{"formula": "two-atom system of uncharged Li and V in free space", "case": "lowest-lying state found, measured from the free-atom dissociation limit", "xc": "scalar-relativistic CCSD(T)", "remark": "not checked against measurements", "interaction energy at a separation of 0.3 Å [eV]": 694.5, "interaction energy at a separation of 0.35 Å [eV]": 475.3, "interaction energy at a separation of 0.4 Å [eV]": 335.9, "interaction energy at a separation of 0.45 Å [eV]": 244.9, "interaction energy at a separation of 0.5 Å [eV]": 183.8, "interaction energy at a separation of 0.6 Å [eV]": 110.7}
{"formula": "two-atom system of uncharged K and Tc in free space", "case": "lowest-lying state found, measured from the free-atom dissociation limit", "xc": "scalar-relativistic CCSD(T)", "remark": "not checked against measurements", "interaction energy at a separation of 2.2 Å [eV]": 1.217}
{"formula": "two-atom system of uncharged Sn and I in free space", "case": "lowest-lying state found, measured from the free-atom dissociation limit", "xc": "scalar-relativistic r²SCAN", "remark": "not checked against measurements", "interaction energy at a separation of 2.4 Å [eV]": -2.460}
{"formula": "two-atom system of uncharged Xe and Ba in free space", "case": "lowest-lying state found, measured from the free-atom dissociation limit", "xc": "scalar-relativistic LDA", "remark": "not checked against measurements", "interaction energy at a separation of 1.4 Å [eV]": 91.87, "interaction energy at a separation of 1.5 Å [eV]": 67.60, "interaction energy at a separation of 1.6 Å [eV]": 49.99, "interaction energy at a separation of 1.8 Å [eV]": 26.15, "interaction energy at a separation of 2 Å [eV]": 13.64, "interaction energy at a separation of 2.2 Å [eV]": 7.052}
{"formula": "Tc + Tc system (two neutral atoms in free space)", "case": "lowest-lying state found, measured from the free-atom dissociation limit", "xc": "scalar-relativistic r²SCAN", "remark": "not checked against measurements", "interaction energy at a separation of 0.7 Å [eV]": 895.5, "interaction energy at a separation of 0.8 Å [eV]": 524.6, "interaction energy at a separation of 0.9 Å [eV]": 304.3}
{"formula": "an isolated pair of neutral He and Lu atoms", "case": "lowest electronic state found, relative to the separate atoms", "xc": "scalar-relativistic PBE0", "remark": "not checked against measurements", "interaction energy at a separation of 0.35 Å [eV]": 648.7, "interaction energy at a separation of 0.4 Å [eV]": 457.8, "interaction energy at a separation of 0.45 Å [eV]": 330.3, "interaction energy at a separation of 0.5 Å [eV]": 242.3, "interaction energy at a separation of 0.6 Å [eV]": 136.7, "interaction energy at a separation of 0.7 Å [eV]": 82.10}
{"formula": "an isolated pair of neutral S and W atoms", "case": "lowest electronic state found, relative to the separate atoms", "xc": "scalar-relativistic PBE0", "remark": "not checked against measurements; lacks spin-orbit coupling, which matters here", "interaction energy at a separation of 0.9 Å [eV]": 199.5, "interaction energy at a separation of 1 Å [eV]": 124.3, "interaction energy at a separation of 1.1 Å [eV]": 79.08, "interaction energy at a separation of 1.2 Å [eV]": 50.17, "interaction energy at a separation of 1.3 Å [eV]": 30.23, "interaction energy at a separation of 1.4 Å [eV]": 17.09}
{"formula": "two-atom system of uncharged Mn and Kr in free space", "case": "lowest-lying state found, measured from the free-atom dissociation limit", "xc": "scalar-relativistic Hartree-Fock", "remark": "not checked against measurements", "interaction energy at a separation of 2 Å [eV]": 4.397, "interaction energy at a separation of 2.2 Å [eV]": 2.612, "interaction energy at a separation of 2.4 Å [eV]": 1.655, "interaction energy at a separation of 2.6 Å [eV]": 1.097, "interaction energy at a separation of 2.8 Å [eV]": 0.745, "interaction energy at a separation of 3 Å [eV]": 0.509}